Within PBE, substitutional vanadium on the Te site in WTeO6 (R-3, no. 148) (+1% biaxial strain in the (0001) plane (indexed on the ordered cell), 1 in 4) is found to have a calculated widest gap in the density of states around EF of 1.463 eV and a calculated occupied-unoccupied gap of 0.000 eV.

The (010) surface of ZnAs (Pbca) (11.0 Å film) was studied in BLYP+D3, where its E_vac − E_CBM equals 3.75 eV.

Within optB88-vdW, CuAu-type NaBi(110) (slab thickness = 7.3 Å) is found to have a workfunction of 4.08 eV.

Within Stillinger-Weber (force field), ordered ZnTe0.75Se0.25 (P-43m, no. 215) is found to have a GH of 25.79 GPa, a Hill-averaged Young's modulus of 68.26 GPa, a C11 of 91.54 GPa, a C12 of 50.93 GPa, a C44 of 30.25 GPa and a Poisson's ratio (Voigt–Reuss–Hill average) of 0.324.

Within PET-MAD-S 1.6+D3(BJ) (machine-learned potential), RbSb2S4 (P-1, no. 2) (remark: doubtful: it relaxed to a cell whose proportions differ from the given one's by over 8%) is found to have a mean atomic volume of 26.8 Å3/atom.

Within LDA, a (11-20) film of CaPbTe2 (about 9 Å thick ({110} on the underlying cubic axes)) is found to have a calculated band gap Eg of 1.43 eV.

Within r2SCAN, KNa2SbS4(001) (I-42m, no. 121) (slab thickness = 11.7 Å) is found to have a calculated minimum direct band gap of 2.737 eV.

Within GLLB-SC, InAl2P3 (P3m1, no. 156) is found to have a calculated minimum direct band gap of 2.990 eV.

Within AM05, the neutral point defect V_Se in ordered HfS1.5Se0.5 (P3m1, no. 156) (supercell size: 24 atoms) is found to have a calculated widest gap in the density of states around EF of 0.757 eV and a calculated occupied-unoccupied gap of 0.000 eV.

BiSb3Te6 (Pm, no. 6) was studied in PET-OMat-S+D3(BJ) (machine-learned potential) (remark: doubtful), where its mixing energy relative to Bi2Te3 and Sb2Te3 in the R-3m structure equals 1.169 meV per atom.

Hf substituting for Zr in ZrN (Immm) (under +3% of biaxial strain in the (110) plane, 12.5% Hf) was studied in PBEsol, where its cell parameter a equals 3.152 Å, its unit-cell edge length b equals 3.315 Å, its length of lattice vector c equals 4.689 Å, its ⟨d⟩ from the doped site to its 6 NNs equals 2.277 Å and its relative change in mean atomic volume equals -0.046 %.

A sheet of tungsten ditelluride (Pmn2_1, no. 31) (thickness of 2 layers) was studied in PBE, where its near-Fermi-level density of states (DOS, window half-width ≈ 0.2 eV) equals 0.184 states/eV per atom.